Calculated properties

r²SCAN+rVV10 gives the (112̄0) surface plane of Mg₅Ag₅Sb (P3m1) a work function of 4.10 eV. DFT (r2SCAN) predicts that the (011) surface plane of HgAsP (I2₁2₁2₁) has a work function of 5.25 eV. DFT (r2SCAN) gives the (100) surface of OsIr3Al4 (P4/mmm) a work function of 4.10 eV. DFT (PBEsol) predicts that the (111) surface of Mg2NiZnGe2 (P-4m2) (no spin) has a work function of 4.29 eV. DFT (PBEsol) predicts that the (112̄0) surface plane of HfTe (P6̄m2) has a work function of 3.58 eV. DFT (r2SCAN) gives the (110) surface plane of gallium (Ga) (Pnnm) a work function of 4.18 eV. In the lab, Ga (Cmce) shows a work function of 4.25 eV. r²SCAN+rVV10 gives the (100) surface of KLiMgSbP (P4/nmm) a work function of 3.25 eV. DFT (r2SCAN) predicts that the (101̄4) surface plane of YTh₄N₅ (R3̄m) has a work function of 2.24 eV. DFT (r2SCAN) gives the (0001) surface plane of ZrW₂N₄ (P3̄1m) a work function of 3.14 eV. DFT (r2SCAN) gives the (30-1) surface of ScZr4Os5 (C2/m) a work function of 4.34 eV. DFT (r2SCAN) gives the (001) surface plane of arsenopyrite-type RuAsS a work function of 5.00 eV. DFT (r2SCAN) gives the (100) surface plane of Tl₂Pd₂O₅ (P4₂/mmc) a work function of 5.76 eV. r²SCAN+rVV10 gives the (0001) surface plane of silicon telluride (Si₂Te₃) (P3̄1m) a work function of 4.72 eV. DFT (r2SCAN) predicts that the (107) surface plane of Sr₃Hg₂H₄ (I4/mmm) has a work function of 2.84 eV. DFT (r2SCAN) predicts that the (101̄1) surface plane of CoAlSi₆ (R3̄) (ISPIN = 1) has a work function of 4.46 eV. DFT (r2SCAN) predicts that the (10-17) surface of Mg10N (R-3m) has a work function of 3.61 eV.